Calculated properties

We ran ωB97M-V//ωB97X-D3(BJ) on the addition reaction MoO2Br2 + HBr → MoO(OH)Br3 in the gas phase (remark: not checked against measurements) and found that its enthalpy of reaction at 298 K is 8.8 kJ mol⁻¹, its Δ_rG(100 °C, 1 bar) is 59.3 kJ mol⁻¹, its Δ_rG(200 °C, 1 bar) is 73.1 kJ mol⁻¹, its Δ_rG(300 °C, 1 bar) is 86.8 kJ mol⁻¹ and its Δ_rG(400 °C, 1 bar) is 100.4 kJ mol⁻¹. We ran DFT-r2SCAN on the Cu_i-Hf_Si complex in α-quartz SiO2 (in its lowest form at each charge) (remark: not checked against measurements) and found that its Ω_rel for q = +1 with E_F at the valence-band maximum is 26.9 Å^3, its trace of the relaxation volume tensor for q = +1, E_F at the CBM is 41.8 Å^3, its sensitivity of the defect formation energy to biaxial tensile strain in the (001) plane, charge state +1, electron chemical potential at the VBM is -121 meV/%, its strain sensitivity of the defect formation energy under [100] uniaxial tensile stress, signed minimum over orientations (q = +1, Fermi level at VBM) is -80 meV/% and its max ∂E_form/∂ε for [100] uniaxial stress, tension positive, maximum taken over orientations, charge state q = +1, ε_F = VBM is 10 meV/%. When the loss of NH2 from Mn(NH2)(CO)3 to give Mn(CO)3 in the gas phase is calculated with B2GP-PLYP-D3(BJ)//ωB97X-D3(BJ) (remark: not checked against measurements; the double hybrid and the other functionals disagree; spin-contaminated), the dissociation energy at 0 K is 4.28 eV. We ran BEEF-vdW on rev-vdW-DF2 geometries on an ordered monolayer of the alkyne C8H6 (R-C≡CH → RCC* + ½ H2, R = phenyl) on bare Rh(111) (4.02 molecules per nm², 2 per cell) (remark: not checked against measurements) and found that its ΔE_rxn per molecule (vs uncoated surface + gas, negative if favourable) is -1.81 eV and its work function Φ of the uncoated substrate is 5.36 eV. When 5 TiI4 (g) + 23 SiH3N(CH3)2 (g) → Ti5Si3 (s) + 23 CH3NCH2 (g) + 20 SiH3I (g) + 16 H2 (g) is calculated with rev-vdW-DF2 (remark: this method missed its lab check, putting depositions too far uphill), the electronic energy of reaction is 36.72 eV, the free energy of reaction, ΔG_r, at 200 °C and a partial pressure of 1 bar for each gas is 12.14 eV, the free energy of reaction, ΔG_r, at 300 °C and a partial pressure of 1 bar for each gas is 7.96 eV and the free energy of reaction, ΔG_r, at 400 °C and a partial pressure of 1 bar for each gas is 3.75 eV. We ran PBE0-D3(BJ)//ωB97X-D3(BJ) on the reactant complex of the gas-phase insertion Pt(MeCp)(CH3)3 + SiHCl → Pt(SiHClCH3)(MeCp)(CH3)2 (singlet) (remark: not checked against measurements) and found that its relative enthalpy at 298 K (vs. separated reactants) is -36.6 kJ mol⁻¹. When Ta_6 on clean GaN(10-10) (lowest form found, unreacted with the surface) is calculated with HSE06+D3(BJ)//r2SCAN+rVV10 (remark: the same calculation in r2SCAN+rVV10 missed its lab check; the intact adatom is only metastable; a larger cell may hold a lower, longer shape; rests on an intact structure that is metastable against reacting with the surface; the flat form isn't level), the energy gain per atom on clustering of isolated adatoms (positive if clustering is favourable) is 0.51 eV. When a surface O atom (bonded to H and 2 Zr; accepting an H bond from O, donating an H bond to O; 0.2 Å below the adsorbate-free surface's top heavy atom) beside reacted acetylacetone (enol) (split into C5H7O2 (on Zr) and H (on O)) on hydroxylated monoclinic ZrO2(001), with 7.5 bridging OH per nm² (coverage 0.93 per nm²) is calculated with PBEsol ΔSCF on r2SCAN+rVV10 geometries (remark: its lab check passed, but had no case like this; other products may be lower), the O 1s core-level binding energy (CLBE, from the surface's pre-adsorption vacuum level, aligned to one measured peak) is 536.07 eV and the ΔE_B(O 1s) relative to the substrate line is 0.94 eV. When a Zn atom (bonded to 4 O; 2.36 Å from the defect) at an O vacancy with one H 3.8 Å away (charge -1; as H on metal; the missing O was bonded to 3 Ga; the metals nearest to the vacant site are Ga at 1.4 Å, In at 2.1 Å, Zn at 2.4 Å, Ga at 3.3 Å and Ga at 3.4 Å) in amorphous InGaZnO_x (In/Ga/Zn molar ratio 1/3/2) is calculated with HSE06 on r2SCAN geometries (remark: such values missed their lab check; a learned potential made the glass; metals trap two of the electrons, and in HSE06 such forms are almost never as stable as charge +1), the ⁶⁷Zn NQCC (C_Q) is -19.0 MHz. We ran transition-state theory on RPBE with r2SCAN+rVV10's prefactor on isolated Ti(ads) at step B (triangular microfacet) of Os(0001) (remark: the same calculation in r2SCAN+rVV10 missed its lab check on barriers) and found that its hopping rate per path along the step edge, at its foot, at 25 °C is 5.2e+06 s⁻¹, its hopping rate per path along the step edge, at its foot, at 100 °C is 7.3e+07 s⁻¹, its hopping rate per path along the step edge, at its foot, at 250 °C is 1.5e+09 s⁻¹ and its hopping rate per path along the step edge, at its foot, at 400 °C is 7.8e+09 s⁻¹. When a near-interface Ge dangling-bond defect in GeO2/Ge(001) (three Ge neighbors) after substitution of B for the undercoordinated atom (0.8 Å into the Ge from interface 1) is calculated with DFT-HSE06 (remark: one site in one model), the spin-only total magnetic moment of the supercell, charge state 0 is 0.00 Bohr magnetons, the minimum bond length at the B atom (B–Ge bond), charge state 0 is 2.047 Å and the q_IAO(B), charge state 0 is -0.37 e. We ran optB88-vdW//rev-vdW-DF2 on atomic Cl on CoSi2(111), Si termination, precovered by 9.0 Cl per nm² (1.12 nm² cell) (remark: the same calculation in rev-vdW-DF2 missed its lab check on clean surfaces; the surface itself rearranges; the layer rearranges into a higher form than its reference, and a lower one may exist; may include a further rebuilding of the surface) and found that its adsorption energy, with more negative values meaning stronger binding is -2.62 eV and its change in adsorption energy relative to the clean surface (positive = weaker binding) is 0.54 eV.